Computed values

| formula | symmetry | system | method | remark | result |
|---|---|---|---|---|---|
| SnGe2SiO8 | P2/m | -1% biaxial strain in the (001) plane | rigid-ion Morse (force field) | - | cell volume per atom 9.6 Å³ per atom |
| AlB3N3Sb | Imm2 | - | rev-vdW-DF2 | - | mass density 3.609 g/cm^3; mean nearest-neighbour distance 1.595 Å; lattice parameter a 5.938 Å; b lattice parameter 6.601 Å; lattice constant c 5.241 Å; average distance from the Sb site to its 3 nearest neighbors 2.109 Å |
| HfWSi | F-43m | - | DFT-PBEsol | - | wavenumber of the lowest-lying optical phonon at the Brillouin zone centre (negative if imaginary) 117.0 1/cm |
| ordered Hf0.25Zr0.75O2 | Amm2 | +1.5% uniaxial strain along [010] | DFT-PBE | - | cell volume per atom 11.5 Å³ per atom |
| La2NiSnO6 | P2_1/c | +0.5% biaxial strain in the (001) plane | DFT (r2SCAN) | - | net magnetic moment μ 0.20 μ_B/atom |
| β-Ga2Se3 | Cc | -2.25% biaxial strain in the (001) plane, other dimensions held | DFT-PBEsol | - | energy relative to the unstrained structure 7.860 meV atom⁻¹; ⟨σ∥⟩ (tension positive) -2.239 GPa |
| Sc2InAl2N5 | R-3m | +4.5% biaxial strain in the (0001) plane | DFT-PBEsol | - | cell volume per atom 11.1 Å³ per atom |
| alpha-YAl3 | - | -2.4% biaxial strain in the (0001) plane | DFT-PBEsol | - | cell volume per atom 18.6 Å³ per atom |
| MnFePtPd5 | Pmmm | on the lattice of MnFePtNi5 | DFT-PBEsol | - | net magnetic moment μ 1.03 μ_B/atom |
| Hg2AsF | P-6m2 | +1.5% biaxial strain in the (0001) plane | PET-OMat-S (machine-learned potential) | - | cell volume per atom 25.3 Å³ per atom |
| Pt2TiSi | Pmc2_1 | - | PET-OMAD-S (machine-learned potential) | - | bulk modulus 185 GPa |
| LuScO3 | C2/m | - | MACE-MPA-0 (machine-learned potential) | without LO-TO splitting | highest phonon wavenumber at q = 0 (without LO–TO splitting) 630 1/cm |